Computed values

Task: estimate the LDA result for tetragonal Lu₂Pd₂Pb (P4/mbm).
Answer: density of states N(E) averaged over approximately E_F ± 0.2 eV 0.536 states/eV per atom